Computed values

Crystal; Case; Method; Remark; Result
gaseous PbF; name: lead monofluoride; binary-encounter-Bethe (BEB) theory on G0W0 levels//ωB97X-D3(BJ); "not checked against measurements; too low, as an outer core shell is left out"; "electron-impact TICS at 50 eV 5.52 Å²; electron-impact TICS at 70 eV 5.63 Å²; electron-impact TICS at 100 eV 5.37 Å²; electron-impact TICS at 200 eV 4.23 Å²; electron-impact TICS at 500 eV 2.50 Å²; electron-impact TICS at 1000 eV 1.52 Å²"
wurtzite AlN; B incorporated on the Al sublattice adjacent to Zr incorporated on the Al sublattice (BAl–ZrAl), charge 0, spin 1/2, about C1 symmetry, nucleus: Al with 4 N at 1.85 to 1.90 Å, 3.25 Å from the atom with the most spin; PBEsol on HSE06 geometries; -; "e²qQ/h of ²⁷Al 1.98 MHz; N↑ − N↓ in the atom's Voronoi cell 0.011 electrons"